DFT results

crystal & symmetry & system & method & remark & result \\
\hline
cubic ruthenium aluminide & #221 & silver atoms randomly occupying ruthenium lattice sites, 2.8 per 100 lattice sites, or 6% of the Ru sites, atoms at rest, averaged over directions & PBEsol + Kubo-Greenwood & - & ρ$_0$ 10.9 micro-ohm cm; ρ$_{res}$/c (c = defect concentration) 3.9 μΩ cm per % of sites \\
cubic aluminum & #225 & zirconium atoms randomly occupying aluminum lattice sites, 12.0 per 100 lattice sites, atoms at rest, averaged over directions & LDA + Kubo-Greenwood on PBEsol geometries & - & ρ$_0$ 66.9 micro-ohm cm; ρ$_{res}$/c (c = defect concentration) 5.6 μΩ cm per % of sites \\
amorphous W$_{60}$B$_{15}$N$_{25}$ (a-W$_{60}$B$_{15}$N$_{25}$) & - & melt-quenched, atoms at rest & r2SCAN + Kubo-Greenwood on PBEsol geometries & this method missed its lab check on glasses; some light atoms bonded to each other; a learned potential made the glass & ρ$_{res}$ 186 micro-ohm cm \\
Ta & Im-3m & randomly placed Cu atoms on Ta sites, 3.0 per 100 lattice sites, atoms at rest, averaged over directions & PBEsol + Kubo-Greenwood & - & ρ$_0$ 13.6 micro-ohm cm; ρ$_{res}$/c (c = defect concentration) 4.5 μΩ cm per % of sites \\